* a-SiO₂ with an OH site density of 4.1 sites/nm², (cyclopentadienyl)tris(dimethylamido)hafnium adsorbed on a full inhibitor layer of benzotriazole (bound by benzotriazole + OH* → C6H4N3* + H2O; 2.1 per nm²), less one molecule per cell,, 1.45 nm² cell: transition-state theory on r2SCAN+rVV10 (remark: not checked against measurements; one patch of a glass that a learned potential made; the reference layer relaxed to a lower form; the slab has a lower form; with estimated vibrations) Arrhenius activation energy for molecular desorption (250 °C) 0.85 eV, log10(A_des / s⁻¹) for molecular desorption at 250 °C 19.1, log10 of the first-order rate constant for molecular desorption in s⁻¹ at 150 °C 9.0, log10 of the first-order rate constant for molecular desorption in s⁻¹ at 250 °C 10.9, log10 of the first-order rate constant for molecular desorption in s⁻¹ at 350 °C 12.2
* amorphous MoO₃ slab with a surface OH density of 4.1 per nm², modeling the native oxide on molybdenum, MoO2Cl2 adsorbed on a full inhibitor layer of butanethiol (bound by BuSH + OH* → C4H9S* + H2O; 4.1 per nm²), less one molecule per cell,, 1.46 nm² cell: transition-state theory on HSE06-D3(BJ)//r2SCAN+rVV10 (remark: not checked against measurements; one patch of a glass that a learned potential made; with estimated vibrations) Arrhenius activation energy for molecular desorption (400 °C) 0.96 eV, log10 of the first-order rate constant for molecular desorption in s⁻¹ at 250 °C 7.9, log10 of the first-order rate constant for molecular desorption in s⁻¹ at 400 °C 9.9, log10 of the first-order rate constant for molecular desorption in s⁻¹ at 550 °C 11.2
* amorphous Si3N4 with 4.3 NH2 and 4.3 NH per nm², (diethylamino)trimethylsilane adsorbed, 1.16 nm² cell: transition-state theory on rev-vdW-DF2//r2SCAN+rVV10 (remark: not checked against measurements; one patch of a glass that a learned potential made; the slab has a lower form) Arrhenius activation energy for molecular desorption (250 °C) 0.60 eV, log10 of the first-order rate constant for molecular desorption in s⁻¹ at 150 °C 10.9, log10 of the first-order rate constant for molecular desorption in s⁻¹ at 250 °C 12.3
* a-Al₂O₃ with an OH site density of 7.2 sites/nm², MoCl5 adsorbed on a full inhibitor layer of hexanethiol (bound by HexSH + OH* → C6H13S* + H2O; 4.5 per nm²), less one molecule per cell,, 1.11 nm² cell: transition-state theory on r2SCAN+rVV10 (remark: not checked against measurements; one patch of a glass that a learned potential made; the slab has a lower form; with estimated vibrations) Arrhenius activation energy for molecular desorption (400 °C) 0.75 eV, log10(A_des / s⁻¹) for molecular desorption at 400 °C 16.5, log10 of the first-order rate constant for molecular desorption in s⁻¹ at 250 °C 9.3, log10 of the first-order rate constant for molecular desorption in s⁻¹ at 400 °C 10.9, log10 of the first-order rate constant for molecular desorption in s⁻¹ at 550 °C 11.9
* Pt (111), bare, HfCl4 adsorbed on a full inhibitor layer of (dimethylamino)trimethylsilane (bound by SiMe3(NMe2) → SiC5H14N* + ½ H2; 1.8 per nm²), 1.67 nm² cell: transition-state theory on optB88-vdW//r2SCAN+rVV10 (remark: not checked against measurements; it binds more strongly between the inhibitors; rates may be too high at low temperature; with estimated vibrations) Arrhenius activation energy for molecular desorption (250 °C) 0.48 eV, log10 of the first-order rate constant for molecular desorption in s⁻¹ at 150 °C 10.7, log10 of the first-order rate constant for molecular desorption in s⁻¹ at 250 °C 11.8, log10 of the first-order rate constant for molecular desorption in s⁻¹ at 350 °C 12.5
* clean C54-TiSi₂(001) surface, pyridine adsorbed, 1.57 nm² cell: transition-state theory on r2SCAN+rVV10 (remark: not checked against measurements; the slab has a lower form) Arrhenius activation energy for molecular desorption (250 °C) 1.49 eV, log10(A_des / s⁻¹) for molecular desorption at 250 °C 18.0, log10 of the first-order rate constant for molecular desorption in s⁻¹ at 150 °C 0.2, log10 of the first-order rate constant for molecular desorption in s⁻¹ at 250 °C 3.6, log10 of the first-order rate constant for molecular desorption in s⁻¹ at 350 °C 5.9, log10 of the first-order rate constant for molecular desorption in s⁻¹ at 450 °C 7.5
* Cu (111), bare, RuO4 adsorbed on a full inhibitor layer of butylphosphonic acid (bound by BuPO3H2 → PC4H10O3* + ½ H2; 5.4 per nm²), 1.48 nm² cell: transition-state theory on r2SCAN+rVV10 (remark: not checked against measurements; the adsorbed precursor is ionized, so this holds only at about one per cell; with estimated vibrations) Arrhenius activation energy for molecular desorption (250 °C) 0.58 eV, log10(A_des / s⁻¹) for molecular desorption at 250 °C 15.4, log10 of the first-order rate constant for molecular desorption in s⁻¹ at 150 °C 8.5, log10 of the first-order rate constant for molecular desorption in s⁻¹ at 250 °C 9.8, log10 of the first-order rate constant for molecular desorption in s⁻¹ at 350 °C 10.7
* Ru (0001), bare, H2 adsorbed on a full inhibitor layer of (dimethylamino)trimethylsilane (bound by SiMe3(NMe2) → SiC5H14N* + ½ H2; 1.9 per nm²), 1.57 nm² cell: transition-state theory on r2SCAN+rVV10 (remark: this method missed its lab check on layers' densities and losses; includes a rearrangement of the surface; the adsorbed molecule has a nearly broken bond) Arrhenius activation energy for molecular desorption (250 °C) 0.25 eV, log10(A_des / s⁻¹) for molecular desorption at 250 °C 15.0, log10 of the first-order rate constant for molecular desorption in s⁻¹ at 150 °C 12.0, log10 of the first-order rate constant for molecular desorption in s⁻¹ at 250 °C 12.6, log10 of the first-order rate constant for molecular desorption in s⁻¹ at 350 °C 13.0
* TiN(111) surface with 1 ML of NH at the lattice positions of the next N layer, RuO4 adsorbed, 0.93 nm² cell: transition-state theory on rev-vdW-DF2//r2SCAN+rVV10 (remark: not checked against measurements; a structure isn't fully relaxed; includes a rearrangement of the surface) Arrhenius activation energy for molecular desorption (250 °C) 2.00 eV, log10 of the first-order rate constant for molecular desorption in s⁻¹ at 150 °C -7.4, log10 of the first-order rate constant for molecular desorption in s⁻¹ at 250 °C -2.8, log10 of the first-order rate constant for molecular desorption in s⁻¹ at 350 °C 0.3, log10 of the first-order rate constant for molecular desorption in s⁻¹ at 450 °C 2.4
* monoclinic ZrO₂(1̄11), hydroxylated (4.5 bridging OH per nm²), MoO2Cl2 adsorbed, 1.33 nm² cell: transition-state theory on ωB97M-V//r2SCAN+rVV10 (remark: not checked against measurements; includes a rearrangement of the surface) Arrhenius activation energy for molecular desorption (250 °C) 2.59 eV, log10 of the first-order rate constant for molecular desorption in s⁻¹ at 150 °C -12.9, log10 of the first-order rate constant for molecular desorption in s⁻¹ at 250 °C -6.9, log10 of the first-order rate constant for molecular desorption in s⁻¹ at 350 °C -3.0, log10 of the first-order rate constant for molecular desorption in s⁻¹ at 450 °C -0.1
* a-TiO₂ with an OH site density of 4.1 sites/nm², HfCl4 adsorbed on a full inhibitor layer of acetic acid (bound by AcOH + OH* → C2H3O2* + H2O; 4.1 per nm²), less one molecule per cell,, 1.46 nm² cell: transition-state theory on ωB97M-V//r2SCAN+rVV10 (remark: not checked against measurements; one patch of a glass that a learned potential made; with estimated vibrations) Arrhenius activation energy for molecular desorption (250 °C) 1.26 eV, log10 of the first-order rate constant for molecular desorption in s⁻¹ at 150 °C 2.4, log10 of the first-order rate constant for molecular desorption in s⁻¹ at 250 °C 5.2, log10 of the first-order rate constant for molecular desorption in s⁻¹ at 350 °C 7.2
* a-HfO₂ with an OH site density of 6.7 sites/nm², (cyclopentadienyl)tris(dimethylamido)hafnium adsorbed on a full inhibitor layer of (dimethylamino)trimethylsilane (bound by SiMe3(NMe2) + H* → SiC3H9* + C2H7N; 2.5 per nm²), 1.19 nm² cell: transition-state theory on r2SCAN+rVV10 (remark: not checked against measurements; one patch of a glass that a learned potential made; with estimated vibrations) Arrhenius activation energy for molecular desorption (250 °C) 0.75 eV, log10(A_des / s⁻¹) for molecular desorption at 250 °C 19.1, log10 of the first-order rate constant for molecular desorption in s⁻¹ at 150 °C 10.2, log10 of the first-order rate constant for molecular desorption in s⁻¹ at 250 °C 11.9, log10 of the first-order rate constant for molecular desorption in s⁻¹ at 350 °C 13.1